We ran r2SCAN on Sr$_{2}$CaB$_{2}$O$_{6}$ (R$\bar{3}$m, rhombohedral) and found that its volume is 13 Å³/atom. When Ir$_{3}$Co (P$\bar{6}$m2, hexagonal) is calculated with r2SCAN, the states at the Fermi level per eV per atom of its element (Co 3d) is 0.82 and the states at the Fermi level per eV per atom of its element (Ir 5d) is 0.86. We ran r2SCAN on ZnAu$_{3}$Sr$_{6}$ (P2$_{1}$/m, monoclinic) and found that its mean Bader charge (Sr) is 1.18 e, its mean Bader charge (Au) is -1.88 e and its mean Bader charge (Zn) is -1.45 e. We ran HSE06 on Nb$_{3}$SiP$_{6}$O$_{24}$ (R3, rhombohedral) and found that its calculated least direct gap is 1.19 eV. When BaCa(CO$_{3}$)$_{2}$ (barium calcium carbonate) (P321) is calculated with HSE06, the calculated band gap is 6.1 eV. We ran r²SCAN with spin–orbit coupling on RuLi$_{2}$H$_{6}$ (Immm, orthorhombic) and found that its valence spin splitting is 0.00 meV, its valence spin splitting coefficient α is 0.00 eV Å, its conduction spin splitting is 0.00 meV and its conduction spin splitting coefficient α is 0.00 eV Å. When kappa-Co3AlC (Pm-3m) is calculated with r2SCAN, the field gradient Vzz (Co) is -2.70 ×10²¹ V/m², the field gradient's asymmetry (Co) is 0.00, the quadrupole coupling size (Co) is 27.4 MHz, the highest NQR line (Co) is 5.87 MHz, the field gradient Vzz (Al) is 0.00 ×10²¹ V/m² and the field gradient Vzz (C) is 0.00 ×10²¹ V/m². When HfCa$_{2}$H$_{8}$ (Imm2, orthorhombic) is calculated with HSE06, the calculated least direct gap is 3.51 eV, the calculated band gap with spin-orbit coupling is 3.32 eV and the calculated least direct gap with spin-orbit coupling is 3.50 eV. When PbKRbF$_{6}$ (P$\bar{3}$1c, trigonal) is calculated with r2SCAN, the field gradient Vzz (Rb) is 2.68 ×10²¹ V/m², the field gradient's asymmetry (Rb) is 0.00, the quadrupole coupling size (Rb) is 8.64 MHz, the highest NQR line (Rb) is 4.32 MHz, the field gradient Vzz (K) is 1.78 ×10²¹ V/m² and the field gradient's asymmetry (K) is 0.00. We ran r2SCAN on Ag$_{5}$Zr$_{4}$ (I4/mmm, tetragonal) and found that its absorption of a small sphere in water (400 to 700 nm) is 16 μm²/μm³ and its absorption of a small sphere in water (700 to 1350 nm) is 4.8 μm²/μm³. We ran r2SCAN on CuIr$_{3}$Sr$_{2}$Ge$_{4}$ (P$\bar{4}$m2, tetragonal) and found that its width of hyperbolic range is 0.00 eV and its mean interband ε2 from 800 to 2500 nm is 45. When C$_{20}$H$_{24}$N$_{2}$O$_{10}$ (P$\bar{1}$, triclinic) is calculated with r²SCAN+rVV10, the mean Bader charge (C) is 0.38 e, the mean Bader charge (H) is 0.29 e, the mean Bader charge (O) is -1.24 e and the mean Bader charge (N) is -1.14 e. We ran HSE06 on PuPaCa$_{2}$N$_{4}$ (P2/m, monoclinic) and found that its calculated gap of one spin is 2.51 eV. We ran r2SCAN on IrSr$_{2}$Ge$_{2}$ (C2/m, monoclinic) and found that its mean Bader charge (Sr) is 1.33 e, its mean Bader charge (Ir) is -1.35 e and its mean Bader charge (Ge) is -0.66 e. We ran r2SCAN on CaCuGa (C2/m) (remark: metallic, and in good metals electrons carry most of the heat) and found that its bulk over shear modulus is 1.92, its longitudinal sound speed is 4.54 km/s, its transverse sound speed is 2.52 km/s, its mean sound speed is 2.80 km/s, its Debye temperature is 310 K and its minimum lattice thermal conductivity is 0.73 W/(m K). We ran r2SCAN on V8Os (I4/mmm) and found that its volume is 13 Å³/atom.